{"formula": "IrNiSi", "sg": "No. 216", "xc": "DFT (LDA)", "cell volume per atom [Å3/atom]": 13.5}
{"formula": "InGa5N3Sb3", "sg": "No. 8", "xc": "PET-OMat-S (machine-learned potential)", "enthalpy of formation [eV/atom]": -0.02}
{"formula": "4H-silicon carbide", "case": "+2.4% strain along [1-100], no Poisson relaxation", "measured": "unstrained SiC (4H, P63mc): band gap 3.26 eV (below 5 K)", "xc": "GW (G0W0@PBE)", "calculated electronic band gap [eV]": 2.94}
{"formula": "LuBiAl2O6", "sg": "No. 146", "case": "+1.2% biaxial strain parallel to (0001)", "xc": "SevenNet-0 (machine-learned potential)", "E_strain [meV/atom]": 3.767, "average in-plane normal stress (+ tensile, − compressive) [GPa]": 4.682}
{"formula": "HfMn6Sn6", "sg": "No. 191", "case": "-1.5% uniaxial strain parallel to [0001]", "xc": "PET-OMat-S (machine-learned potential)", "cell volume per atom [Å3/atom]": 17.3}
{"formula": "WC (tungsten carbide)", "sg": "No. 186", "measured": "WC (simple hexagonal, P-6m2): density 15.7 g/cm³", "xc": "DFT (PBEsol)", "theoretical density [g/cc]": 13.12, "average nearest-neighbor distance [angstrom]": 1.974, "a [angstrom]": 3.093, "unit-cell parameter c [angstrom]": 5.982, "⟨d⟩ from the W site to its 4 NNs [angstrom]": 2.035}
{"formula": "MoNbSe4", "sg": "No. 187", "xc": "PET-MAD-S 1.6 (machine-learned potential)", "remark": "doubtful: it includes the strain energy of another functional's geometry", "enthalpy of formation [eV/atom]": -0.84}
{"formula": "TaNb3P4", "sg": "R-3m", "xc": "MACE-MPA-0 (machine-learned potential)", "G_VRH [GPa]": 81.44, "Young's modulus E in the Hill approximation [GPa]": 207.9, "elastic stiffness coefficient c11 [GPa]": 252.9, "elastic stiffness coefficient c12 [GPa]": 75.87, "elastic stiffness coefficient c13 [GPa]": 128.1, "elastic stiffness coefficient c33 [GPa]": 227.6}
{"formula": "Pb4SnSe5", "sg": "No. 139", "case": "+1.5% biaxial strain parallel to (001)", "xc": "DFT (PBEsol)", "ε_zz (z normal to the (001) plane) [%]": -0.236}
{"formula": "SnPt2S3Se3", "sg": "No. 156", "xc": "PET-OMat-S+D3(BJ) (machine-learned potential)", "remark": "doubtful: it relaxed to a cell whose proportions differ from the given one's by over 8%", "min. optical phonon freq. at Γ (imag. as negative) [1/cm]": 33.94}
{"formula": "CaCu5-type LaCo5", "case": "under 6 GPa pressure", "measured": "LaCo5 (CaCu5 type, P6/mmm) at ambient pressure: a = 5.105, c = 3.996 Å, density 7.983 g/cm³ (X-ray density)", "xc": "DFT (PBEsol)", "a [angstrom]": 4.850, "unit-cell parameter c [angstrom]": 3.901, "theoretical density [g/cc]": 9.060, "average nearest-neighbor distance [angstrom]": 2.467, "shortest Co nearest-neighbour distance [angstrom]": 2.401, "longest Co bond length in the first coordination shell [angstrom]": 2.425}
{"formula": "Li3FeN2 (lithium iron nitride)", "sg": "No. 72", "case": "under +5.4% shear between [001] and [100]", "xc": "RPBE", "magnetization M [μB/atom]": 0.17}